Calculated properties

[RPBE] SiO₂ on Si₀.₇₅Ge₀.₂₅(110) coherently strained to Si, Si dangling bond (backed by three Si, a centre of the Pb family) near the interface, 0.7 Å into the Si0.75Ge0.25 from interface 2, total charge 0, reaction: Si-H + H′2 → Si-H′ + HH′ (remark: one path at one site in one model; the same calculation in HSE06 missed its lab check): forward barrier = 2.22 eV, reverse barrier = 2.22 eV, reaction energy (final less initial state) = 0.00 eV
[DFT-HSE06] C dangling bond (three Si back bonds) near the interface of SiO₂ with the polar faces of 4H-SiC, 0.8 Å into the 4H-SiC from interface 2, the C face, (000-1), of 4H-SiC against SiO2, total charge 0, reaction: C-H + NH3 → C-NH2 + H2 (remark: one path at one site in one model; an end point may not be fully relaxed; not checked against measurements): forward barrier = 4.89 eV, reverse barrier = 3.20 eV, reaction energy (final less initial state) = 1.69 eV